First-principles data

We ran r²SCAN+U on orthorhombic Ba1 Co1 O7 Y1 Zn3 (Cmc21, orthorhombic) and found that its zz component of the Ba electric-field-gradient tensor in its principal axis system is -4.87 ×10²¹ V/m², its EFG asymmetry (Ba) is 0.55, its absolute value of eQV_zz/h at the barium nucleus is 27.8 MHz, its maximum barium nuclear quadrupole resonance (NQR) frequency is 14.6 MHz, its zz component of the Y electric-field-gradient tensor in its principal axis system is -2.20 ×10²¹ V/m² and its EFG asymmetry (Y) is 0.99.
When orthorhombic O4 P1 Sb1 (Pnma, orthorhombic) is calculated with r²SCAN+rVV10, the E(VB) − E(VB−1) is 0.00 eV.
We ran DFT (r2SCAN) on LaYNiCu (Amm2) and found that its reflectance at a wavelength of 450 nm is 52 %, its reflectance at a wavelength of 550 nm is 56 %, its reflectance at a wavelength of 633 nm is 56 % and its reflectance at a wavelength of 650 nm is 56 %.
When ICl2 (P1) is calculated with r²SCAN+rVV10, the conduction-band effective mass is 1.10 m_e.